Q: What does DFT-PBEsol give for rhombohedral lithium niobium bismuth oxide Li2NbBiO6(11-20) (space group R-3, rhombohedral) (7.8 Å thick)?
A: The surface energy is 1.09 J/m2.

Q: What does MACE-MPA-0 (machine-learned potential) give for hexagonal tungsten phosphide WP(11-20) (space group P-6m2, hexagonal) (4.8 Å thick)?
A: The surface energy is 2.12 J/m2.

Task: estimate the DFT-PBE result for the (11-20) surface of CdHgTe2 (space group P3m1) (4.7 Å film).
Answer: surface energy 0.11 J/m2

Task: estimate the PET-OMat-S (machine-learned potential) result for the (010) surface of PtPdSi2 (space group P21/m) (5.3 Å film).
Answer: surface energy 1.29 J/m2

Task: estimate the DFT-r2SCAN result for rhombohedral cobalt copper silicide CoCuSi4(11-20) (space group R-3m, rhombohedral) (3.9 Å thick) (remark: doubtful: it includes the strain energy of another functional's geometry).
Answer: surface energy 1.36 J/m2

Q: What does DFT-PBEsol give for tetragonal intermetallic NbFeZn2(110) (space group P4/mmm, tetragonal) (3.9 Å thick)?
A: The surface energy is 1.83 J/m2.

Q: What does DFT-PBEsol give for trigonal intermetallic RuCoNi(11-20) (space group P3m1, trigonal) (3.8 Å thick)?
A: The surface energy is 2.83 J/m2.

Task: estimate the DFT-PBE result for the (100) surface of Li2GeO3 (space group Cmc21) (4.8 Å film) (remark: doubtful: it includes the strain energy of another functional's geometry).
Answer: surface energy 0.54 J/m2